First-principles data

Task: estimate the HSE06 result for an atomically thin sheet of ordered Sn₀.₅Ge₀.₅Te in R3m (thickness 1 layer) (remark: doubtful).
Answer: electron affinity (EA) 4.26 eV

Q: What does HSE06 give for the (100) face of Ga₂BN₂P in Imm2 (4.8 Å slab)?
A: The electron affinity (EA) is 4.17 eV.

Task: estimate the r²SCAN+D3(BJ) result for an atomically thin sheet of Sn₇MgO₈ in Amm2 (layer count 2) (remark: doubtful).
Answer: electron affinity (EA) 2.84 eV

Q: What does PBEsol give for the (110) face of ordered NaCl₀.₈Br₀.₂ in C2/m (15.1 Å slab)?
A: The electron affinity (EA) is 2.03 eV.

Q: What does rVV10 give for an atomically thin sheet of InSbSe in Pm (layer count 4) (remark: doubtful)?
A: The electron affinity (EA) is 3.87 eV.

Task: estimate the SG4 result for a slab model of the (001) surface of Sr₂NF (strontium nitride fluoride) (approx. thickness 13 Å, Br instead of the outermost F).
Answer: electron affinity (EA) 2.48 eV

Task: estimate the optB88-vdW result for an atomically thin sheet of BiAlSe in P2₁/m (thickness 1 layer).
Answer: electron affinity (EA) 3.30 eV

Task: estimate the TASK result for the (100) surface of Hg2As3Br in C2/c (8.0 Å film).
Answer: electron affinity (EA) 3.12 eV

Q: What does PBEsol give for the (010) face of ordered GeSe₀.₅Te₀.₅ in Cm (4.0 Å slab)?
A: The electron affinity (EA) is 4.08 eV.

Task: estimate the HISS result for a sheet of In7GaSe5S3 in Pm (1 layer) (remark: doubtful).
Answer: electron affinity (EA) 4.01 eV

Q: What does r2SCAN give for the (010) face of ordered Mg₀.₂₅Zn₀.₇₅Se₀.₂₅Te₀.₇₅ in Cm (6.4 Å slab)?
A: The electron affinity (EA) is 3.23 eV.

Q: What does HISS give for the (110) face of IrPbNaH₆ in F4̄3m (5.2 Å slab)?
A: The electron affinity (EA) is 2.41 eV.

Task: estimate the r2SCAN result for the (112̄0) face of ordered Mg₀.₂₅Cd₀.₇₅S₀.₂₅Te₀.₇₅ in R3m (6.7 Å slab).
Answer: electron affinity (EA) 3.62 eV

Task: estimate the r²SCAN+D4 result for the (010) face of Bi₂AgS₃F in P2₁/m (9.8 Å slab).
Answer: electron affinity (EA) 3.58 eV

Task: estimate the HISS result for the (110) face of MgBaH₄ in Cmcm (3.9 Å slab).
Answer: electron affinity (EA) 1.32 eV

Q: What does r²SCAN+D3(BJ) give for the (001) face of TiHf₂O₆ in P4₂/mnm (14.0 Å slab)?
A: The electron affinity (EA) is 1.89 eV.

Q: What does PBEsol give for the (001) surface of BaSe3 in Cmcm (8.8 Å film)?
A: The electron affinity (EA) is 3.75 eV.

Task: estimate the HSE06 result for the (001) face of Ba₅Sb₄ in Cmce (13.5 Å slab).
Answer: electron affinity (EA) 1.62 eV

Q: What does PBEsol give for the (11-20) surface of Y2ScN3 in P-3m1 (8.4 Å film)?
A: The electron affinity (EA) is 2.69 eV.

Task: estimate the HSE12 result for the (112̄0) face of SnCdPb₂Se₄ in R3m (4.2 Å slab).
Answer: electron affinity (EA) 3.04 eV

Q: What does r2SCAN give for an atomically thin sheet of CrCu₂S₄?
A: The electron affinity (EA) is 5.14 eV.

Task: estimate the HSE06 result for the (001) surface of Cs2IrOCl5 in Cmcm (17.3 Å film).
Answer: electron affinity (EA) 4.60 eV

Task: estimate the TM result for the (100) surface of K2PtH4 in P42/mnm (13.9 Å film).
Answer: electron affinity (EA) 1.80 eV

Q: What does HSE06 give for the (11-20) surface of CoO in P63mc (8.6 Å film) (remark: not the ground state; doubtful)?
A: The electron affinity (EA) is 4.61 eV.